At the r2SCAN+rVV10 level, monoclinic Np2TlK3Te6 (C2/m) shows a Np 5f orbital occupancy per atom of 4.0, a Np 5f-band center vs. EF (occupied states) of -0.85 eV, a Te 5s orbital occupancy per atom of 1.7, a Te 5s-band center vs. EF (occupied states) of -10.15 eV, a Te 5p orbital occupancy per atom of 4.6 and a Te 5p-band center vs. EF (occupied states) of -1.68 eV. According to DFT (r2SCAN), Zr4CoAl (I422) has a Zr 4d orbital occupancy per atom of 3.1, a Zr 4d-band center vs. EF (occupied states) of -1.29 eV, a Co 3d orbital occupancy per atom of 7.8, a Co 3d-band center vs. EF (occupied states) of -1.98 eV, an Al 3p orbital occupancy per atom of 2.5 and an Al 3p-band center vs. EF (occupied states) of -2.08 eV. At the r2SCAN+rVV10 level, triclinic C19H11NO2RuS (P-1) shows a C 2p orbital occupancy per atom of 2.7, a VBM-referenced center of mass of the occupied C 2p partial DOS of -5.15 eV, an O 2p orbital occupancy per atom of 4.4, a VBM-referenced center of mass of the occupied O 2p partial DOS of -6.59 eV, a S 3p orbital occupancy per atom of 4.2 and a VBM-referenced center of mass of the occupied S 3p partial DOS of -2.90 eV. At the DFT (r2SCAN) level, rhombohedral AcCu3Rb2F12 (R-3m) shows an Ac 5f orbital occupancy per atom of 0.4, an Ac 5f-band center vs. EF (occupied states) of -4.32 eV, a F 2p orbital occupancy per atom of 5.6 and a F 2p-band center vs. EF (occupied states) of -4.01 eV. According to r2SCAN+rVV10, orthorhombic Au2La5N2 (Ima2) has a La 5d orbital occupancy per atom of 1.9, a La 5d-band center vs. EF (occupied states) of -2.15 eV, a La 4f orbital occupancy per atom of 0.2, a La 4f-band center vs. EF (occupied states) of -2.28 eV, an Au 5d orbital occupancy per atom of 9.5 and an Au 5d-band center vs. EF (occupied states) of -4.92 eV. At the DFT (r2SCAN) level, monoclinic MnCo4S8 (C2/m) shows a Co 3d orbital occupancy per atom of 7.6, a Co 3d-band center vs. EF (occupied states) of -1.95 eV, a Mn 3d orbital occupancy per atom of 5.3, a Mn 3d-band center vs. EF (occupied states) of -3.45 eV, a S 3p orbital occupancy per atom of 4.5 and a S 3p-band center vs. EF (occupied states) of -3.83 eV. At the r2SCAN+rVV10 level, monoclinic PbAgBr4 (P21/c) shows an Ag 4d orbital occupancy per atom of 9.7, an Ag 4d-band center vs. EF (occupied states) of -3.32 eV, a Pb 6s orbital occupancy per atom of 1.9, a Pb 6s-band center vs. EF (occupied states) of -6.77 eV, a Pb 6p orbital occupancy per atom of 1.4 and a Br 4p orbital occupancy per atom of 5.4. At the DFT (r2SCAN) level, tetragonal ZnRh6Mn (P4/mmm) shows a Mn 3d orbital occupancy per atom of 5.5, a Mn 3d-band center vs. EF (occupied states) of -2.74 eV, a Rh 4d orbital occupancy per atom of 8.3, a Rh 4d-band center vs. EF (occupied states) of -2.66 eV, a Zn 3d orbital occupancy per atom of 10 and a Zn 3d-band center vs. EF (occupied states) of -7.01 eV. According to r2SCAN+U, monoclinic Fe2CoNiSr4O12 (Cm) has an O 2p orbital occupancy per atom of 5.1 and an O 2p-band center vs. EF (occupied states) of -2.37 eV. According to r2SCAN+rVV10, cubic SnEuCs2Cl6 (Fm-3m) has a Sn 5s orbital occupancy per atom of 1.8, a VBM-referenced center of mass of the occupied Sn 5s partial DOS of -6.94 eV, a Sn 5p orbital occupancy per atom of 1.1, a VBM-referenced center of mass of the occupied Sn 5p partial DOS of -6.46 eV, a Cl 3p orbital occupancy per atom of 5.5 and a VBM-referenced center of mass of the occupied Cl 3p partial DOS of -5.30 eV. At the DFT (r2SCAN) level, rhombohedral Ga6RhCoBa2 (R-3m) shows a Ga 4s orbital occupancy per atom of 1.2, a Ga 4s-band center vs. EF (occupied states) of -6.29 eV, a Ga 4p orbital occupancy per atom of 2.3 and a Ga 4p-band center vs. EF (occupied states) of -2.99 eV. At the r2SCAN+rVV10 level, monoclinic C5H4O2S3 (P21/c) shows a S 3p orbital occupancy per atom of 3.9 and a VBM-referenced center of mass of the occupied S 3p partial DOS of -3.64 eV. According to DFT (r2SCAN), tetragonal GaCu4La2Ge3 (P-4m2) has a Ge 4p orbital occupancy per atom of 3.2 and a Ge 4p-band center vs. EF (occupied states) of -2.90 eV. At the DFT (r2SCAN) level, Y3Al3Ge2 (Cmcm) shows an Y 4d orbital occupancy per atom of 2.2, an Y 4d-band center vs. EF (occupied states) of -2.09 eV, an Al 3p orbital occupancy per atom of 2.2, an Al 3p-band center vs. EF (occupied states) of -3.09 eV, a Ge 4s orbital occupancy per atom of 1.2 and a Ge 4s-band center vs. EF (occupied states) of -9.54 eV. According to DFT (r2SCAN), La5Zr3N8 (R-3m) has a N 2p orbital occupancy per atom of 4.0 and a N 2p-band center vs. EF (occupied states) of -3.18 eV. At the DFT (r2SCAN) level, tetragonal ZnPd3Mg4 (P4/mmm) shows a Pd 4d orbital occupancy per atom of 9.7, a Pd 4d-band center vs. EF (occupied states) of -3.24 eV, a Zn 3d orbital occupancy per atom of 10 and a Zn 3d-band center vs. EF (occupied states) of -7.61 eV.